Simulation summary

When W at an Ru site in a-Ru₄₆W₂₈N₂₆ (average over sites) is calculated with r2SCAN (remark: not checked against measurements; a learned potential made the glass; only 2 sites gave a value; sites were chosen for an easy hop of the host's atom), the barrier to hop into a neighbouring Ru vacancy is 1.05 eV.